First-principles data

Formula & Symmetry & System & Functional & Remark & Result \\
\hline
FeV15 & Cmmm & - & r²SCAN & - & mean atomic volume 13.0 Å³ per atom \\
NbTi2Hf2N5 & R-3m & +1.2% biaxial strain in the (0001) plane & PET-MAD-S 1.6 (machine-learned potential) & - & mean atomic volume 10.8 Å³ per atom \\
RuNi5Cu2 & P-6m2 & at 10 GPa & SOGGA & - & DOS within ~0.2 eV of EF 1.574 states/eV per atom; DOS spin polarization near EF -61.82 %; maximum atom-resolved spin moment 0.619 μB \\
Ti6CuCo5 & Cmmm & +2% biaxial strain in the (100) plane & GGA-PBEsol & - & theoretical band gap 0.00 eV \\
TaTlF6 & R-3 & - & GGA-PBEsol & - & theoretical lowest direct bandgap 4.911 eV \\
Cu4Ru3Co & P4mm & - & r²SCAN & - & DOS within ~0.2 eV of EF 0.762 states/eV per atom \\
Mn2SeTe & Cm & - & LDA & - & net magnetic moment μ 0.00 μ_B/atom \\
C8H24Cl2CuN4O8 & P-1 & - & r²SCAN+rVV10 & - & maximum atom-resolved spin moment 0.600 μB \\
MgMnSTe & P4/mmm & - & MS-B86bl & not the ground state & DOS within ~0.2 eV of EF 0.095 states/eV per atom; DOS spin polarization near EF 11.11 %; maximum atom-resolved spin moment 4.415 μB \\
Zn2CuMgSe4 & I-42m & -2% uniaxial strain along [100] & r²SCAN & doubtful: the average over energy may be far from the value at the Fermi level itself, and can even change the other way & DOS within ~0.2 eV of EF 0.630 states/eV per atom \\
GaZnAsS & R3m & -1.6% biaxial strain in the (0001) plane & HSE06 & - & theoretical band gap 1.84 eV \\
Cu4Ni3Ru & Cmm2 & +1.12% shear strain between [010] and [100] & GGA-PBEsol & - & mean distance to the closest neighbouring atom 2.465 Å; shortest bond length from Ru to its first coordination sphere 2.443 Å; longest Ru bond length in the first coordination shell 2.595 Å \\
CsBaHgBi & F-43m & on the lattice of RbBaHgBi & GGA-PBEsol & - & orientationally averaged effective hole mass (harmonic average) 0.292 m_e \\
Zn2Cd2Se3Te & C2 & -0.5% biaxial strain in the (001) plane & PET-MAD-S 1.6 (machine-learned potential) & - & mean atomic volume 26.9 Å³ per atom \\
Pb4SnCGe4 & I-4m2 & - & SevenNet-l3i5 (machine-learned potential) & without LO-TO splitting & highest Γ-point phonon frequency 388 cm^-1 \\
B5PAs2Sb2 & I-4m2 & - & WC & doubtful: it includes the strain energy of another functional's geometry & formation energy per atom 0.12 eV/atom \\